## CuZn2GaS4 (I-42m), Al substituting for Ga, 1 in 4
WC results
remark: doubtful: it includes the strain energy of another functional's geometry
substitution energy: -0.9 eV

## SnSi5C6 (P3m1), Al substituting for Sn, 1 in 4
PBE+D3(BJ) results
remark: doubtful: it includes the strain energy of another functional's geometry
substitution energy: -2.2 eV

## Mg3Au (P63/mmc), Hg substituting for Au, 1 in 8
GGA-PBE results
substitution energy: 1.0 eV

## ordered Ta0.5Nb0.5Al3 (C2/m, no. 12), Ge_Al (next to 8 Al, 1 Nb and 3 Ta), 1/18 substitution
revPBE results
remark: doubtful: it includes the strain energy of another functional's geometry
substitution energy: 0.8 eV

## lanthanum palladium germanide LaPd2Ge2 (I4/mmm, no. 139), Ba_La, 1/5 substitution
LAK results
remark: doubtful: it includes the strain energy of another functional's geometry
substitution energy: 1.3 eV

## ordered Zr0.25Ti0.75Si2 (Amm2, no. 38), As_Si (next to 2 Si, 4 Ti and 2 Zr), 1/24 substitution
r²SCAN+SOC results
remark: doubtful: it includes the strain energy of another functional's geometry
substitution energy: 0.3 eV

## ZnAl6 (R-3m), Ga substituting for Al (site 1 of 3), 1 in 24
PET-OMat-S (machine-learned potential) results
substitution energy: 0.1 eV

## sodium copper phosphide Na2CuP (Cmcm, no. 63), C_P, 1/8 substitution
MACE-MPA-0 (machine-learned potential) results
substitution energy: 4.0 eV

## Ni-Ag compound NiAg (R-3m, no. 166), Pt_Ag, 1/16 substitution
SevenNet-l3i5 (machine-learned potential) results
substitution energy: -0.4 eV

## barium sodium sulfide BaNa2S2 (P-3m1, no. 164), P_S, 1/12 substitution
r²SCAN results
substitution energy: 3.6 eV

## Ru-Al compound RuAl (P4/mmm, no. 123), Ge_Al, biaxial ε_∥ = -2.4% on (001), doping level 1/16
PET-MAD-S 1.6 (machine-learned potential) results
substitution energy: 0.6 eV

## delta-MoN (P63mc, no. 186), vanadium substituting for Mo (site 2 of 2), 1/16 substitution
DFT-LDA results
remark: doubtful: it includes the strain energy of another functional's geometry
substitution energy: -1.4 eV

## ordered Sn0.5Ge0.25Si0.25O2 (Cmmm, no. 65), Sb_Sn, 1/4 substitution
GGA-PBEsol results
substitution energy: 1.8 eV

## ordered Si0.5Sn0.5 (Cm, no. 8), B_Si (site 5 of 5), 1/15 substitution
PET-OMAD-S (machine-learned potential) results
substitution energy: 0.9 eV

## Ge3Si3C2 (P3m1), Ga substituting for Si (site 2 of 3), 1 in 12
r²SCAN+D3(BJ) results
remark: doubtful: it includes the strain energy of another functional's geometry
substitution energy: -1.2 eV

## Ga4Al2As5Sb (Pm, no. 6), Te_Sb, 1/4 substitution
GGA-PBEsol results
remark: doubtful
substitution energy: -0.2 eV